Computed values

the aqueous cleavage of the Si-H bond of SiH(SiH3)2-H (a cluster model of silicon) by OH⁻, 6 further explicit waters, etchant at 1 mol/L, associative path by r2SCAN-D4/SMD//B3LYP-D4 (remark: this method missed its lab check) => ΔG_RC relative to isolated reactants (T = 25 °C) 27.3 kJ/mol, first transition-state free energy referenced to the reactants at infinite separation (silicon–oxygen bond formation, 25 °C) 54.0 kJ/mol, ΔG(INT) vs. separated reactants (adduct, 25 °C) 39.9 kJ/mol, relative Gibbs energy of TS2 (Si-H cleavage and H transfer, 25 °C, separated reactants = 0) 60.3 kJ/mol, ΔG of the product complex vs. separated reactants (25 °C) -57.0 kJ/mol
amorphous In-Ga-Zn-O (In:Ga:Zn = 2:1:2), O atom (bonded to 2 In and 2 Zn; 2.89 Å from the defect) at an O vacancy holding two H (charge 0; as two H on metals; the missing O was bonded to 3 In and 1 Ga; nearest metals Ga at 1.9 Å, In at 2.3 Å, In at 2.6 Å, In at 2.6 Å and Ga at 3.3 Å) by r²SCAN (remark: not checked against measurements; a learned potential made the glass; with the core hole its sign may differ) => initial-state O 1s core-level binding energy shift relative to the O average in the defect-free film 0.17 eV, initial-state O 1s core-level shift (CLS) from the same atom's binding energy in the pristine structure 0.02 eV
the gas-phase reaction Hf(SiMe3)4 → Hf(SiMe3)3 + SiMe3 by ωB97M(2)//PBE0-D3(BJ) (remark: not checked against measurements) => bond dissociation enthalpy, ΔH_298 264.7 kJ/mol
monolayer of SnSe2 stacked on an identically oriented HfSe2 monolayer in the AbC BcA arrangement, atomic planes listed from the bottom, A/B/C for anions, layers strained to share one in-plane unit cell by r2SCAN+rVV10 (remark: not checked against measurements) => valence-band maximum (VBM) at Γ vs. vacuum above the slab -6.055 eV, projected weight of the highest-energy valence band state on layer 1 from the bottom 98 %, projected weight of the highest-energy valence band state on layer 2 from the bottom 2 %, conduction band minimum at M relative to the top vacuum level -5.258 eV, CBM weight on layer 1 from the bottom 20 %, CBM weight on layer 2 from the bottom 80 %
HNMe2 adsorbed on Si(100)-(2×1), with one OH and one H on each dimer, and every OH on the same side of the row, adsorbed as the whole molecule, 0.85 per square nanometre by r2SCAN+rVV10 => q_ads (Bader, net) 0.09 e, shift in the local vacuum level above the surface upon adsorption -0.41 eV
N at the Σ11 (113)[1-10] symmetric tilt grain boundary in fcc Ir, interstitial, 2.72 solute atoms per nm² by r²SCAN => d_min(N-Ir) 1.95 Å, net Bader charge of the N solute atom -0.98 e, expansion normal to the boundary relative to the clean boundary 0.11 Å
amorphous HfO2 with 6.7 OH per 100 Å² of surface, bis(cyclopentadienyl)dimethylhafnium adsorbed on a full inhibitor layer of (dimethylamino)trimethylsilane (bound by SiMe3(NMe2) + H* → SiC3H9* + C2H7N; 2.5 per nm²), surface cell area 1.19 nm² by r2SCAN+rVV10 (remark: one patch of a glass that a learned potential made) => shortest intermolecular H···H contact (molecule to inhibitor) 2.20 Å, Hf height of the precursor above the pristine layer's top heavy atom 0.9 Å, net Bader charge of the adsorbed molecule 0.00 e
CH3C(CH2)O adsorbed on the Ru (0001) facet by RPBE//rev-vdW-DF2 (remark: the same calculation in rev-vdW-DF2 missed its lab check) => reaction energy to form it from the gases CH4, H2O and H2 3.38 eV
an As dangling bond (backed by one As, one Ga and one In) near the interface of Al2O3 on As-terminated In0.5Ga0.5As(001), 1.4 Å into the In0.5Ga0.5As from interface 2, the lower As-terminated (001) face of In0.5Ga0.5As against Al2O3, total charge +1, reaction: As-H + H in a bond of the channel → bare As + H2 by r²SCAN (remark: one path at one site in one model; the bonds that change differ from those named; more than one step, with one saddle converged; not checked against measurements) => transition-state energy relative to an isolated neutral dangling bond, gas-phase H2 and a hole at the valence-band maximum of In0.5Ga0.5As 1.31 eV
amorphous-phase InGaZnO4, Ga atom (bonded to 4 O; 3.07 Å from the defect) at interstitial H (charge -1; as H on metal; nearest metals Ga at 1.7 Å, Zn at 1.7 Å, Zn at 2.8 Å, Ga at 3.1 Å and Zn at 3.2 Å) by r²SCAN (remark: such values missed their lab check; a learned potential made the glass; usually not the lowest form at this charge) => C_Q(⁷¹Ga) 18.1 MHz, electric field gradient asymmetry parameter 0.62
amorphous Si3N4 with 4.3 F and 4.3 NH per nm², band of the Si-F stretch of F bonded to Si (the lower in wavenumber of 2 such; 4 modes per cell), 1.2 nm² surface cell by GGA-PBEsol (remark: not checked against measurements; one small patch, and a learned potential made the glass; less sure, as it couples to atoms that were held; rough, from few k-points) => I_IR per cell (in-plane, x + y) 140 km/mol
α-cristobalite SiO2(101) with 4.9 NH2 per nm², reaction N-H* + Sn(NMe2)4 → N-Sn(NMe2)3* + HNMe2 (first ligand exchange), 1.63 nm² cell by rev-vdW-DF2//r2SCAN+rVV10 (remark: not checked against measurements; the surface is metastable, as it has a lower form) => precursor-state adsorption energy before reaction (negative = bound) -0.79 eV, ΔE_rxn from the separated reactants to the separated products -0.54 eV, reaction energy at the most stable site found, from separated reactants to separated products -0.67 eV, energy of reaction from isolated reactants to adsorbed products, before any product desorbs -0.52 eV, desorption energy of the gas-phase product -0.02 eV
gas-phase dissociative ionization e⁻ + C6H5Cl → C6H4Cl (SMILES Clc1[c]cccc1) + H⁺ + 2 e⁻, parent molecule: chlorobenzene by PBE0-D3(BJ)//ωB97X-D3(BJ) => thermochemical threshold at 0 K 18.37 eV
amorphous In-Ga-Zn-O (In:Ga:Zn = 1:1:4), Zn atom (bonded to 4 O at 1.91 to 2.00 Å), quenched sample no. 1, free of defects by HSE06 on r2SCAN geometries (remark: such values missed their lab check; a learned potential made the glass) => ⁶⁷Zn C_Q -14.4 MHz
gas-phase dissociative electron attachment e⁻ + MoCl4(NMe2) → MoCl4⁻ + NMe2 by B2GP-PLYP-D3(BJ)//ωB97X-D3(BJ) (remark: not checked against measurements; spin-contaminated) => thermochemical threshold at 0 K -0.79 eV
bare Mo(110), Si atom (bonded to N and 3 C; one of 2 alike) of intact adsorbed SiMe3(NHSiMe3), coverage 0.89 per nm² by PBEsol ΔSCF on r2SCAN+rVV10 geometries (remark: not checked against measurements; the hole is probably overscreened in this small cell) => core-level Si 2p3/2 binding-energy shift (relative to Si bonded to N and 3 C in gaseous SiMe3(NHSiMe3), after adding the adsorbate-free surface's work function) 0.00 eV